Calculated properties

According to r2SCAN, an O atom (bonded to 4 Zn; 2.82 Å from the defect) at an O vacancy with one H 2.9 Å away (charge -1; as H on metal; the missing O was bonded to 4 Zn; the metals nearest to the vacant site are Zn at 1.1 Å, Zn at 1.6 Å, Zn at 2.2 Å, Zn at 3.2 Å and Zn at 3.3 Å) in amorphous mixed oxide of indium, gallium and zinc in the atomic proportions 1:1:4 (remark: not checked against measurements; a learned potential made the glass; metals trap two of the electrons, and in HSE06 such forms are almost never as stable as charge +1; includes a lasting rearrangement of the glass; without the cell's charged background, about 0.2 eV higher per unit of positive charge; with the core hole its sign may differ) has an initial-state O 1s binding-energy shift (relative to its element's mean in the defect-free film) of -0.24 eV and an initial-state O 1s binding-energy shift (relative to the same atom without the defect) of -0.28 eV.

At the r2SCAN level, an O atom (bonded to 2 In and 1 Ga; 3.99 Å from the defect) at an O vacancy holding one H (charge -1; as H on metal; the missing O was bonded to 1 In, 2 Ga and 1 Zn; nearest metals Ga at 1.6 Å, Ga at 1.8 Å, Zn at 2.5 Å, In at 2.8 Å and Ga at 3.3 Å) in amorphous mixed oxide of indium, gallium and zinc in the atomic proportions 2:3:1 (remark: not checked against measurements; a learned potential made the glass; metals trap two of the electrons, and in HSE06 such forms are almost never as stable as charge +1; without the cell's charged background, about 0.2 eV higher per unit of positive charge; with the core hole its sign may differ) shows an initial-state O 1s binding-energy shift (relative to its element's mean in the defect-free film) of 0.09 eV and an initial-state O 1s binding-energy shift (relative to the same atom without the defect) of 0.00 eV.

At the r2SCAN level, an O atom (bonded to 2 In and 2 Zn; 2.94 Å from the defect) at interstitial H (charge -1; as a hydroxyl; nearest metals Zn at 2.3 Å, Zn at 2.3 Å, Zn at 2.6 Å, In at 2.6 Å and In at 2.6 Å) in amorphous InZnO_x (In/Zn = 1/5) (remark: not checked against measurements; a learned potential made the glass; metals trap two of the electrons, and in HSE06 such forms are almost never as stable as charge +1; without the cell's charged background, about 0.2 eV higher per unit of positive charge; with the core hole its sign may differ) shows an initial-state O 1s binding-energy shift (relative to its element's mean in the defect-free film) of 0.19 eV and an initial-state O 1s binding-energy shift (relative to the same atom without the defect) of 0.03 eV.

At the r2SCAN level, an O atom (bonded to 1 In and 2 Ga; 3.71 Å from the defect) at an O vacancy holding one H (charge -1; as H on metal; the missing O was bonded to 1 In, 1 Ga and 1 Zn; nearest metals In at 1.6 Å, Zn at 1.9 Å, Ga at 2.1 Å, Ga at 3.1 Å and Ga at 3.3 Å) in amorphous mixed oxide of indium, gallium and zinc in the atomic proportions 1:2:1 (remark: not checked against measurements; a learned potential made the glass; it may ionize in a larger cell; metals trap two of the electrons, and in HSE06 such forms are almost never as stable as charge +1; includes a lasting rearrangement of the glass; without the cell's charged background, about 0.2 eV higher per unit of positive charge; with the core hole its sign may differ) shows an initial-state O 1s binding-energy shift (relative to its element's mean in the defect-free film) of 0.24 eV and an initial-state O 1s binding-energy shift (relative to the same atom without the defect) of -0.04 eV.

At the r2SCAN level, an O atom (bonded to 1 In, 1 Ga and 1 Zn; 1.69 Å from the defect) at interstitial H (charge +1; as a hydroxyl; nearest metals Ga at 2.2 Å, Zn at 2.4 Å, Ga at 2.7 Å, In at 2.8 Å and In at 2.9 Å) in amorphous mixed oxide of indium, gallium and zinc in the atomic proportions 1:4:1 (remark: not checked against measurements; a learned potential made the glass; without the cell's charged background, about 0.2 eV higher per unit of positive charge; with the core hole its sign may differ) shows an initial-state O 1s binding-energy shift (relative to its element's mean in the defect-free film) of 0.02 eV and an initial-state O 1s binding-energy shift (relative to the same atom without the defect) of 0.43 eV.

According to r2SCAN, an O atom (bonded to 1 Ga and 2 Zn; 2.95 Å from the defect) at an O vacancy (charge +2; the missing O was bonded to 1 Ga and 2 Zn; nearest metals Zn at 1.8 Å, Ga at 2.4 Å, Zn at 2.5 Å, Zn at 2.7 Å and Ga at 2.8 Å) in amorphous In-Ga-Zn oxide (In:Ga:Zn = 1:3:6) (remark: not checked against measurements; a learned potential made the glass; includes a lasting rearrangement of the glass; without the cell's charged background, about 0.2 eV higher per unit of positive charge; with the core hole its sign may differ) has an initial-state O 1s binding-energy shift (relative to its element's mean in the defect-free film) of -0.16 eV and an initial-state O 1s binding-energy shift (relative to the same atom without the defect) of 0.45 eV.

At the r2SCAN level, an O atom (bonded to 3 In; 3.99 Å from the defect) at interstitial H (charge -1; as a hydroxyl; nearest metals Ga at 2.4 Å, In at 2.7 Å, In at 2.8 Å, Ga at 2.8 Å and In at 3.0 Å) in amorphous InGaO_x (In/Ga = 2/1) (remark: not checked against measurements; a learned potential made the glass; it may ionize in a larger cell; metals trap two of the electrons, and in HSE06 such forms are almost never as stable as charge +1; without the cell's charged background, about 0.2 eV higher per unit of positive charge; with the core hole its sign may differ) shows an initial-state O 1s binding-energy shift (relative to its element's mean in the defect-free film) of -0.43 eV and an initial-state O 1s binding-energy shift (relative to the same atom without the defect) of 0.16 eV.

According to r2SCAN, an O atom (bonded to 3 Ga; 3.47 Å from the defect) at interstitial H (charge -1; as a hydroxyl; nearest metals Ga at 2.4 Å, Ga at 2.7 Å, In at 2.7 Å, Ga at 2.8 Å and In at 3.2 Å) in amorphous In-Ga oxide (In:Ga = 1:5) (remark: not checked against measurements; a learned potential made the glass; it may ionize in a larger cell; metals trap two of the electrons, and in HSE06 such forms are almost never as stable as charge +1; without the cell's charged background, about 0.2 eV higher per unit of positive charge; with the core hole its sign may differ) has an initial-state O 1s binding-energy shift (relative to its element's mean in the defect-free film) of 0.26 eV and an initial-state O 1s binding-energy shift (relative to the same atom without the defect) of 0.01 eV.

According to r2SCAN, an O atom (bonded to 1 In and 2 Ga; 3.60 Å from the defect) at interstitial H (charge -1; as H on metal; nearest metals Ga at 1.6 Å, In at 2.5 Å, Ga at 2.7 Å, Ga at 2.8 Å and In at 3.5 Å) in amorphous InGaO_x (In/Ga = 1/2) (remark: not checked against measurements; a learned potential made the glass; usually not the lowest form at this charge; includes a lasting rearrangement of the glass; without the cell's charged background, about 0.2 eV higher per unit of positive charge; with the core hole its sign may differ) has an initial-state O 1s binding-energy shift (relative to its element's mean in the defect-free film) of -0.27 eV and an initial-state O 1s binding-energy shift (relative to the same atom without the defect) of 0.07 eV.

At the r2SCAN level, an O atom (of a hydroxyl; neighbours Ga at 1.88 Å (which has 4 O), Ga at 2.02 Å (5 O); H at 0.975 Å; 0.97 Å from the defect) at interstitial H (charge -1; as a hydroxyl; nearest metals Ga at 2.4 Å, Ga at 2.4 Å, In at 3.0 Å, In at 3.0 Å and Zn at 3.3 Å) in amorphous mixed oxide of indium, gallium and zinc in the atomic proportions 3:1:1 (remark: not checked against measurements; a learned potential made the glass; metals trap two of the electrons, and in HSE06 such forms are almost never as stable as charge +1; includes a lasting rearrangement of the glass; without the cell's charged background, about 0.2 eV higher per unit of positive charge; with the core hole its sign may differ) shows an initial-state O 1s binding-energy shift (relative to its element's mean in the defect-free film) of 0.18 eV and an initial-state O 1s binding-energy shift (relative to the same atom without the defect) of -0.14 eV.

At the r2SCAN level, an O atom (bonded to 3 In and 1 Ga; 2.76 Å from the defect) at an O vacancy holding one H (charge +1; as H on metal; the missing O was bonded to 2 In and 2 Ga; nearest metals Ga at 1.6 Å, In at 2.2 Å, In at 2.3 Å, Ga at 2.6 Å and Ga at 3.6 Å) in amorphous InGaO_x (In/Ga = 1/1) (remark: not checked against measurements; a learned potential made the glass; without the cell's charged background, about 0.2 eV higher per unit of positive charge; with the core hole its sign may differ) shows an initial-state O 1s binding-energy shift (relative to its element's mean in the defect-free film) of -0.27 eV and an initial-state O 1s binding-energy shift (relative to the same atom without the defect) of 0.19 eV.

At the r2SCAN level, an O atom (bonded to 3 In and 1 Ga; 2.75 Å from the defect) at an O vacancy holding two H (charge +2; as one H on metal and a hydroxyl; the missing O was bonded to 3 In and 1 Ga; nearest metals In at 2.1 Å, In at 2.2 Å, Ga at 2.4 Å, In at 2.4 Å and Ga at 3.7 Å) in amorphous mixed oxide of indium, gallium and zinc in the atomic proportions 3:2:1 (remark: not checked against measurements; a learned potential made the glass; without the cell's charged background, about 0.2 eV higher per unit of positive charge; with the core hole its sign may differ) shows an initial-state O 1s binding-energy shift (relative to its element's mean in the defect-free film) of 0.23 eV and an initial-state O 1s binding-energy shift (relative to the same atom without the defect) of 0.17 eV.

At the r2SCAN level, an O atom (bonded to 1 In and 3 Zn; 3.89 Å from the defect) at an O vacancy (charge +2; the missing O was bonded to 2 In and 1 Zn; nearest metals In at 2.1 Å, Zn at 2.2 Å, In at 2.3 Å, Zn at 2.6 Å and Zn at 3.2 Å) in amorphous InZnO_x (In/Zn = 1/2) (remark: not checked against measurements; a learned potential made the glass; without the cell's charged background, about 0.2 eV higher per unit of positive charge; with the core hole its sign may differ) shows an initial-state O 1s binding-energy shift (relative to its element's mean in the defect-free film) of -0.35 eV and an initial-state O 1s binding-energy shift (relative to the same atom without the defect) of -0.22 eV.

At the r2SCAN level, an O atom (bonded to 3 Ga; 2.52 Å from the defect) at interstitial H (charge -1; as H on metal; nearest metals Ga at 1.6 Å, Ga at 2.3 Å, Ga at 3.0 Å, Ga at 3.1 Å and Ga at 3.2 Å) in amorphous Ga2O3 (remark: not checked against measurements; a learned potential made the glass; usually not the lowest form at this charge; without the cell's charged background, about 0.2 eV higher per unit of positive charge; with the core hole its sign may differ) shows an initial-state O 1s binding-energy shift (relative to its element's mean in the defect-free film) of -0.15 eV and an initial-state O 1s binding-energy shift (relative to the same atom without the defect) of -0.07 eV.

According to r2SCAN, an O atom (neighbours Zn at 1.98 Å (which has 4 O), Zn at 2.02 Å (4 O), In at 2.17 Å (5 O), In at 2.37 Å (6 O)) in amorphous InZnO_x (In/Zn = 1/3) (sample 6, generated by quenching, no defect introduced) (remark: not checked against measurements; a learned potential made the glass) has an initial-state O 1s binding-energy shift (relative to its element's mean in the defect-free film) of 0.44 eV.

At the r2SCAN level, an O atom (bonded to 2 Ga and 1 Zn; 2.49 Å from the defect) at interstitial H (charge -1; as H on metal; nearest metals Ga at 1.5 Å, Zn at 2.1 Å, Ga at 2.7 Å, Zn at 2.9 Å and Ga at 3.1 Å) in amorphous Ga-Zn oxide (Ga:Zn = 1:1) (remark: not checked against measurements; a learned potential made the glass; usually not the lowest form at this charge; without the cell's charged background, about 0.2 eV higher per unit of positive charge; with the core hole its sign may differ) shows an initial-state O 1s binding-energy shift (relative to its element's mean in the defect-free film) of -0.39 eV and an initial-state O 1s binding-energy shift (relative to the same atom without the defect) of -0.21 eV.

According to r2SCAN, an O atom (bonded to 4 In; 3.96 Å from the defect) at interstitial H (charge -1; as a hydroxyl; nearest metals Zn at 2.4 Å, In at 2.6 Å, In at 2.9 Å, In at 3.0 Å and In at 3.0 Å) in amorphous InZnO_x (In/Zn = 5/1) (remark: not checked against measurements; a learned potential made the glass; the structure isn't a minimum in HSE06; it may ionize in a larger cell; metals trap two of the electrons, and in HSE06 such forms are almost never as stable as charge +1; includes a lasting rearrangement of the glass; without the cell's charged background, about 0.2 eV higher per unit of positive charge; with the core hole its sign may differ) has an initial-state O 1s binding-energy shift (relative to its element's mean in the defect-free film) of -0.04 eV and an initial-state O 1s binding-energy shift (relative to the same atom without the defect) of 0.08 eV.

According to r2SCAN, an O atom (bonded to 1 Ga and 2 Zn; 3.79 Å from the defect) at an O vacancy with one H 2.8 Å away (charge -1; as H on metal; the missing O was bonded to 1 Ga and 2 Zn; the metals nearest to the vacant site are Zn at 1.5 Å, Ga at 1.6 Å, Zn at 1.9 Å, Zn at 3.2 Å and Zn at 3.5 Å) in amorphous GaZnO_x (Ga/Zn = 1/5) (remark: not checked against measurements; a learned potential made the glass; metals trap two of the electrons, and in HSE06 such forms are almost never as stable as charge +1; without the cell's charged background, about 0.2 eV higher per unit of positive charge; with the core hole its sign may differ) has an initial-state O 1s binding-energy shift (relative to its element's mean in the defect-free film) of -0.08 eV and an initial-state O 1s binding-energy shift (relative to the same atom without the defect) of -0.06 eV.

At the r2SCAN level, an O atom (bonded to 1 Ga and 2 Zn; 2.88 Å from the defect) at an O vacancy holding one H (charge -1; as H on metal; the missing O was bonded to 3 Ga; nearest metals Ga at 1.5 Å, Ga at 1.9 Å, Ga at 2.0 Å, Zn at 2.5 Å and Zn at 3.4 Å) in amorphous GaZnO_x (Ga/Zn = 1/2) (remark: not checked against measurements; a learned potential made the glass; it may ionize in a larger cell; metals trap two of the electrons, and in HSE06 such forms are almost never as stable as charge +1; without the cell's charged background, about 0.2 eV higher per unit of positive charge; with the core hole its sign may differ) shows an initial-state O 1s binding-energy shift (relative to its element's mean in the defect-free film) of -0.76 eV and an initial-state O 1s binding-energy shift (relative to the same atom without the defect) of -0.36 eV.

At the r2SCAN level, an O atom (bonded to 2 In and 1 Ga; 2.61 Å from the defect) at an O vacancy with one H 2.5 Å away (charge -1; as H on metal; the missing O was bonded to 4 In; the metals nearest to the vacant site are In at 1.9 Å, In at 2.0 Å, In at 2.0 Å, In at 2.4 Å and In at 3.7 Å) in amorphous mixed oxide of indium, gallium and zinc in the atomic proportions 4:1:1 (remark: not checked against measurements; a learned potential made the glass; the structure isn't a minimum in HSE06; it may ionize in a larger cell; metals trap two of the electrons, and in HSE06 such forms are almost never as stable as charge +1; includes a lasting rearrangement of the glass; without the cell's charged background, about 0.2 eV higher per unit of positive charge; with the core hole its sign may differ) shows an initial-state O 1s binding-energy shift (relative to its element's mean in the defect-free film) of 0.08 eV and an initial-state O 1s binding-energy shift (relative to the same atom without the defect) of -0.33 eV.

At the r2SCAN level, an O atom (bonded to 4 In; 3.82 Å from the defect) at interstitial H (charge +1; as a hydroxyl; nearest metals In at 2.4 Å, In at 2.6 Å, In at 2.7 Å, In at 2.9 Å and In at 3.0 Å) in In2O3 with an amorphous structure (remark: not checked against measurements; a learned potential made the glass; without the cell's charged background, about 0.2 eV higher per unit of positive charge; with the core hole its sign may differ) shows an initial-state O 1s binding-energy shift (relative to its element's mean in the defect-free film) of 0.75 eV and an initial-state O 1s binding-energy shift (relative to the same atom without the defect) of 0.02 eV.

At the r2SCAN level, an O atom (bonded to 2 In and 1 Zn; 3.66 Å from the defect) at interstitial H (charge -1; as a hydroxyl; nearest metals Zn at 2.6 Å, Ga at 2.7 Å, In at 2.7 Å, In at 2.7 Å and Zn at 3.1 Å) in amorphous In-Ga-Zn oxide (In:Ga:Zn = 2:1:1) (remark: not checked against measurements; a learned potential made the glass; it may ionize in a larger cell; metals trap two of the electrons, and in HSE06 such forms are almost never as stable as charge +1; without the cell's charged background, about 0.2 eV higher per unit of positive charge; with the core hole its sign may differ) shows an initial-state O 1s binding-energy shift (relative to its element's mean in the defect-free film) of -0.67 eV and an initial-state O 1s binding-energy shift (relative to the same atom without the defect) of -0.10 eV.

At the r2SCAN level, an O atom (bonded to 4 In; 3.76 Å from the defect) at an O vacancy (charge +2; the missing O was bonded to 1 In and 3 Zn; nearest metals Zn at 2.2 Å, In at 2.2 Å, Zn at 2.3 Å, Zn at 2.3 Å and In at 2.8 Å) in amorphous mixed oxide of indium, gallium and zinc in the atomic proportions 5:1:3 (remark: not checked against measurements; a learned potential made the glass; without the cell's charged background, about 0.2 eV higher per unit of positive charge; with the core hole its sign may differ) shows an initial-state O 1s binding-energy shift (relative to its element's mean in the defect-free film) of 0.28 eV and an initial-state O 1s binding-energy shift (relative to the same atom without the defect) of 0.14 eV.

At the r2SCAN level, an O atom (bonded to 3 Ga; 2.92 Å from the defect) at an O vacancy holding one H (charge +1; as H on metal; the missing O was bonded to 2 Ga and 1 Zn; nearest metals Ga at 1.8 Å, Zn at 2.1 Å, Ga at 2.7 Å, Ga at 3.6 Å and Ga at 3.6 Å) in amorphous Ga-Zn oxide (Ga:Zn = 2:1) (remark: not checked against measurements; a learned potential made the glass; without the cell's charged background, about 0.2 eV higher per unit of positive charge; with the core hole its sign may differ) shows an initial-state O 1s binding-energy shift (relative to its element's mean in the defect-free film) of 0.04 eV and an initial-state O 1s binding-energy shift (relative to the same atom without the defect) of -0.04 eV.

According to r2SCAN, an O atom (bonded to 1 In and 3 Zn; to 2 In and 2 Zn without the defect; 3.47 Å from the defect) at an O vacancy (charge 0; the missing O was bonded to 3 In; nearest metals In at 1.7 Å, In at 2.3 Å, In at 2.5 Å, In at 3.0 Å and In at 3.2 Å) in amorphous InZnO_x (In/Zn = 2/1) (remark: not checked against measurements; a learned potential made the glass; the structure isn't a minimum in HSE06; with the core hole its sign may differ) has an initial-state O 1s binding-energy shift (relative to its element's mean in the defect-free film) of -0.39 eV and an initial-state O 1s binding-energy shift (relative to the same atom without the defect) of -0.25 eV.

At the r2SCAN level, an O atom (bonded to 2 Ga and 1 Zn; 2.51 Å from the defect) at an O vacancy holding one H (charge +1; as H on metal; the missing O was bonded to 2 Ga and 1 Zn; nearest metals Ga at 1.6 Å, Zn at 2.3 Å, Ga at 2.8 Å, Ga at 2.8 Å and Ga at 3.2 Å) in amorphous Ga-Zn oxide (Ga:Zn = 5:1) (remark: not checked against measurements; a learned potential made the glass; without the cell's charged background, about 0.2 eV higher per unit of positive charge; with the core hole its sign may differ) shows an initial-state O 1s binding-energy shift (relative to its element's mean in the defect-free film) of 0.38 eV and an initial-state O 1s binding-energy shift (relative to the same atom without the defect) of 0.43 eV.

According to r2SCAN, an O atom (bonded to 4 In; 2.69 Å from the defect) at an O vacancy holding one H (charge -1; as H on metal; the missing O was bonded to 3 In and 1 Ga; nearest metals In at 1.8 Å, Ga at 1.9 Å, In at 2.4 Å, In at 2.8 Å and In at 3.4 Å) in amorphous mixed oxide of indium, gallium and zinc in the atomic proportions 10:1:1 (remark: not checked against measurements; a learned potential made the glass; it may ionize in a larger cell; metals trap two of the electrons, and in HSE06 such forms are almost never as stable as charge +1; without the cell's charged background, about 0.2 eV higher per unit of positive charge; with the core hole its sign may differ) has an initial-state O 1s binding-energy shift (relative to its element's mean in the defect-free film) of 0.26 eV and an initial-state O 1s binding-energy shift (relative to the same atom without the defect) of -0.06 eV.

According to r2SCAN, an O atom (of a hydroxyl; neighbours Zn at 2.03 Å (which has 4 O), Zn at 2.12 Å (5 O), In at 2.37 Å (5 O); H at 0.968 Å; 0.97 Å from the defect) at interstitial H (charge -1; as a hydroxyl; nearest metals Zn at 2.5 Å, Zn at 2.6 Å, In at 2.8 Å, Ga at 2.9 Å and Zn at 3.1 Å) in a-InGaZnO4 at a low density of 5.24 g/cm³ (remark: not checked against measurements; a learned potential made the glass; the structure isn't a minimum in HSE06; metals trap two of the electrons, and in HSE06 such forms are almost never as stable as charge +1; without the cell's charged background, about 0.2 eV higher per unit of positive charge; with the core hole its sign may differ) has an initial-state O 1s binding-energy shift (relative to its element's mean in the defect-free film) of 1.01 eV and an initial-state O 1s binding-energy shift (relative to the same atom without the defect) of 1.19 eV.

According to r2SCAN, an O atom (bonded to 3 In; 3.72 Å from the defect) at an O vacancy (charge +2; the missing O was bonded to 2 In and 1 Zn; nearest metals In at 1.7 Å, In at 2.4 Å, Zn at 2.8 Å, Ga at 3.1 Å and Zn at 3.5 Å) in amorphous mixed oxide of indium, gallium and zinc in the atomic proportions 2:1:2 (remark: not checked against measurements; a learned potential made the glass; without the cell's charged background, about 0.2 eV higher per unit of positive charge; with the core hole its sign may differ) has an initial-state O 1s binding-energy shift (relative to its element's mean in the defect-free film) of -0.10 eV and an initial-state O 1s binding-energy shift (relative to the same atom without the defect) of 0.27 eV.

According to r2SCAN, an O atom (bonded to 1 In and 2 Zn; to 1 In and 3 Zn without the defect; 3.08 Å from the defect) at an O vacancy (charge 0; the missing O was bonded to 2 In and 2 Zn; nearest metals In at 1.3 Å, Zn at 2.1 Å, In at 2.4 Å, Zn at 3.1 Å and Zn at 3.1 Å) in amorphous mixed oxide of indium, gallium and zinc in the atomic proportions 2:1:3 (remark: not checked against measurements; a learned potential made the glass; with the core hole its sign may differ) has an initial-state O 1s binding-energy shift (relative to its element's mean in the defect-free film) of -0.27 eV and an initial-state O 1s binding-energy shift (relative to the same atom without the defect) of -0.12 eV.